r2SCAN+U predicts that Li₄Ni₅O₁₀ in No. 2 has a calculated band gap of 0.77 eV.
HSE06 predicts that LiCu₃S₂ in No. 72 has a calculated band gap of 2.15 eV.
HSE06 gives CsThS₂F in No. 11 a calculated band gap of 3.90 eV.
r²SCAN predicts that Co₂Al in No. 63 has a calculated band gap of 0.00 eV.
HSE06 predicts that NiMnTi₂O₆ in No. 146 has a calculated band gap of 3.40 eV.
r2SCAN+rVV10 gives PtGa2I4Cl4 in C2/m a calculated band gap of 1.88 eV.
r²SCAN gives TlHgScF₆ in No. 149 a calculated band gap of 3.31 eV.
HSE06 predicts that K₃Mn₂GeCl₉ in No. 164 has a calculated band gap of 3.78 eV.